Computed values

When the (010) face of ordered Hf0.5Ti0.5 [Cm] (film thickness 9.2 Å) is calculated with DFT-PBEsol, the work function Φ is 3.29 eV.
We ran DFT (LDA) on a (111) thin film of Ni (t ≈ 10 Å, outermost Ni atoms replaced with Au) and found that its density of states N(E) averaged over approximately EF ± 0.2 eV is 1.302 states/eV per atom, its DOS spin polarization near EF is -71.88 % and its maximum local spin moment is 0.672 μ_B.
We ran DFT-PBEsol on a neutral Ge vacancy (site 4 of 4) in Ge2Si5 [Cm] (42-atom cell) and found that its theoretical occupied-unoccupied gap is 0.000 eV.
We ran PET-OMat-S (machine-learned potential) on ordered PtGe0.5Si0.5 [Pmc2_1] and found that its cell volume per atom is 16.1 Å3/atom.
When the (010) face of HfZrTiN3 [Imm2] (film thickness 4.4 Å) is calculated with PET-MAD-S 1.6 (machine-learned potential), the specific surface energy is 1.51 J m-2.
When the (110) face of IrInBi [F-43m] (film thickness 6.8 Å) is calculated with DFT (LDA), the density of states N(E) averaged over approximately EF ± 0.2 eV is 0.647 states/eV per atom.
In experiments on SiO2 (amorphous), the ionisation energy is 9.4 eV. We ran DFT (LDA) on the (001) face of low cristobalite (SiO2) (film thickness 7.1 Å) and found that its E_vac − E_VBM is 8.39 eV.
When the (001) surface of Hg [Im-3m] (5.7 Å film) is calculated with WC, the specific surface energy is 0.34 J m-2.
When the point defect Al_Si (site 4 of 9) in ordered Ge0.4375Si0.5625 [P3m1] (1/27 substitution) is calculated with DFT-PBE, the substitution energy is 0.30 eV.
Measurements on Al (fcc, Fm-3m) find a mean surface energy of 1.169 J/m² (polycrystal, ultrasonic measurement). When the (110) face of face-centered cubic Al (film thickness 8.5 Å) is calculated with EAM (force field), the specific surface energy is 1.00 J m-2.
Measurements on Si0.5Ge0.5 (alloy, amorphous) find an optical gap of 1.45 eV (film, hydrogenated a-Si,Ge:H, about 50 at.% Ge, glow discharge, Tauc plot). We ran DFT (LDA) on zinc-blende Si0.5Ge0.5 and found that its theoretical electronic band gap is 0.44 eV.
We ran PBEsol+D3(BJ) on the (110) face of SrCaPCl [P4/mmm] (film thickness 15.2 Å) and found that its electron affinity is 2.73 eV.
When ScVNO [R3m] is calculated with PET-OMAD-S (machine-learned potential), the lowest zone-center optical phonon frequency (negative if imaginary) is 244.2 1/cm.
We ran RPBE on ordered CsCd0.5Hg0.5Cl3 [Fm-3m] and found that its formation enthalpy is -1.63 eV per atom.
We ran DFT (LDA) on TiSnO4 [Cmmm] and found that its formation enthalpy is -2.61 eV per atom.
We ran DFT-PBEsol on the (110) face of CsTlClBr [P4mm] (film thickness 10.3 Å) and found that its E_vac − E_VBM is 5.26 eV.